Simulation summary

r2SCAN predicts that As$_{3}$BaCuMn$_{3}$ [Cmmm, orthorhombic] has a cell volume per atom of 20.8 Å³/atom.
PBE gives CuLuSe$_{2}$ [P3m1, trigonal] a cell volume per atom of 22.7 Å³/atom.